r2SCAN meta-GGA gives an O atom (neighbours Zn at 1.89 Å (which has 4 O), Zn at 1.90 Å (4 O), In at 2.06 Å (5 O); 2.43 Å from the defect) at interstitial H (charge 0; as H on metal; nearest metals Zn at 1.8 Å, In at 2.1 Å, In at 2.7 Å, Ga at 3.2 Å and In at 3.5 Å) in a-InGaZnO₄ (cooling rate 270 K/ps) (remark: a learned potential made the glass; the structure isn't a minimum in HSE06; this form is never the stable one in HSE06) a ¹⁷O a_iso of -30.4 MHz, a ¹⁷O hyperfine principal value (smallest in magnitude) of -7.4 MHz, an intermediate-magnitude ¹⁷O A-tensor principal component of -7.5 MHz and a principal ¹⁷O HFCC (largest in magnitude) of -76.2 MHz.